First-principles data

RhPt5 (space group C2/m) by r2SCAN -> Rh 4d contribution to N(EF) in states per eV per Rh atom 1.58, Pt 5d contribution to N(EF) in states per eV per Pt atom 1.11
Sr8Ca2Mg (space group C2/m) by r2SCAN -> elastic constant C11 29.4 GPa, elastic constant C12 4.5 GPa, elastic constant C13 6.6 GPa, elastic constant C22 26.6 GPa, elastic constant C23 9.7 GPa, elastic constant C33 22.0 GPa
BNbTa (space group Cmcm) by r2SCAN -> number of electrons in occupied 5d states per Ta atom 3.9, occupied Ta 5d band centre relative to EF -1.76 eV, number of electrons in occupied 4d states per Nb atom 4.1, occupied Nb 4d band centre relative to EF -2.50 eV, number of electrons in occupied 2p states per B atom 2.5, occupied B 2p band centre relative to EF -3.94 eV
Mn5C2 (space group C2/c) by r2SCAN -> resistivity–mean free path product along the worst axis 36.4 ×10⁻¹⁶ Ω m², spin polarisation of the current -14 %
Cu2Sn2Y (space group P2_1/m) by r2SCAN -> mean Bader atomic volume of yttrium 17.4 Å3, mean Bader atomic volume of copper 16.8 Å3, mean Bader atomic volume of tin 25.0 Å3
La3Ir2In3 (space group P-62m) by r2SCAN -> mean Bader atomic volume of lanthanum 22.1 Å3, mean Bader atomic volume of iridium 27.5 Å3, mean Bader atomic volume of indium 28.3 Å3
GaHf3Mn2 (space group P4/mmm) by r2SCAN -> absorptive part ε2 of the interband dielectric function averaged from 800 to 2500 nm 18
BrCaO4Tc (space group C2/m) by r2SCAN + spin-orbit coupling -> magnitude of the valence-band spin splitting 0.00 meV, linear-in-k valence-band spin-splitting parameter 0.00 eV Å, conduction-band spin splitting Δc 0.00 meV, conduction-band spin-splitting coefficient α 0.00 eV Å
As7Dy2Ni12 (space group P-6) by r2SCAN -> mean Bader atomic volume of dysprosium 15.3 Å3, mean Bader atomic volume of nickel 11.5 Å3, mean Bader atomic volume of arsenic 16.4 Å3
La2Ir4Sn3Ge (space group P-4m2) by r2SCAN -> Ir–Ge nearest-neighbor distance 2.59 Å, Ir–Sn nearest-neighbor distance 2.59 Å, La–Ir nearest-neighbor distance 3.40 Å
Cu2Ge2LaMg2 (space group R-3m) by r2SCAN -> reflectance at a wavelength of 450 nm 49 %, reflectance at a wavelength of 550 nm 39 %, reflectance at a wavelength of 633 nm 47 %, reflectance at a wavelength of 650 nm 48 %
Ga2PtSc4Zn (space group R-3m) by r2SCAN -> bulk elastic modulus 97 GPa
CGe2La2Ru2 (space group C2/m) by r2SCAN -> number of electrons in occupied 4s states per Ge atom 1.4, occupied Ge 4s band centre relative to EF -8.88 eV, number of electrons in occupied 4p states per Ge atom 2.8, occupied Ge 4p band centre relative to EF -2.85 eV, number of electrons in occupied 2p states per C atom 2.9, occupied C 2p band centre relative to EF -4.19 eV
S8Sc3Y4 (space group C2/m) by r2SCAN -> bulk elastic modulus 86 GPa
C20H17F5N2O2 (space group P1) by r2SCAN+rVV10 -> number of electrons in occupied 2p states per N atom 3.7, band center ε_2p − E_VBM of occupied N states -2.84 eV, number of electrons in occupied 2p states per F atom 5.2, band center ε_2p − E_VBM of occupied F states -6.39 eV
CaO4Ru (space group I4_1/amd) by r2SCAN shifted to the HSE06 gap -> calculated energy difference ΔE (absorption onset minus band gap) 0.22 eV, photon energy hν at the 10 per micron onset of direct absorption 2.75 eV, direct optical absorption coefficient α at λ = 589 nm 0.00 per μm, ideal solar cell efficiency for a 0.5 μm thick absorber with direct absorption only 8.2 %
Bi2Ca2Sn (space group P6_3/mmc) by r2SCAN+rVV10 (remark: metallic, and in good metals electrons carry most of the heat) -> Pugh ratio (K/G) 3.15, longitudinal elastic wave velocity (vl) 2.90 km s⁻¹, vt 1.37 km s⁻¹, vm 1.54 km s⁻¹, Debye temperature TD 145 K, κL,min 0.31 W/(m·K)
AgCl4ITl2 (space group P2/m) by HSE06 -> calculated Eg (direct) 2.64 eV, calculated band gap including spin-orbit coupling 2.29 eV, calculated minimum direct band gap with spin-orbit coupling 2.57 eV
HfTaSb (space group I4/mmm) by r2SCAN -> ωp 3.29 eV, square root of the mean-square Fermi velocity 4.73 ×10⁵ m/s, product of electrical resistivity ρ and carrier mean free path λ 22.7 ×10⁻¹⁶ Ω m², smallest principal plasma frequency 2.23 eV, largest principal plasma frequency 3.70 eV, ρλ product along the best axis 18.2 ×10⁻¹⁶ Ω m²
AgLa2Mg4Rh (space group Amm2) by r2SCAN -> reflectance at a wavelength of 450 nm 57 %, reflectance at a wavelength of 550 nm 61 %, reflectance at a wavelength of 633 nm 61 %, reflectance at a wavelength of 650 nm 61 %
Mn2Rh9Cu (space group P4/mmm) by r2SCAN -> Mn 3d contribution to N(EF) in states per eV per Mn atom 0.60, Rh 4d contribution to N(EF) in states per eV per Rh atom 1.30, Cu 3d contribution to N(EF) in states per eV per Cu atom 0.50
AlLa3Se7Zn (space group P6_3) by r2SCAN+rVV10 -> E_hull 1 meV/atom, cohesive energy (E_coh) 4.92 eV per atom, crystal density 5.67 g/cm³
Sr2HoSbO6 (space group P21/c) by r2SCAN -> magnitude of the Sb quadrupole coupling constant 10.3 MHz, highest ν_NQR(Sb) 2.78 MHz
AsBa3P (space group Cmmm) by HSE06 -> calculated Eg (direct) 0.65 eV, calculated band gap including spin-orbit coupling 0.62 eV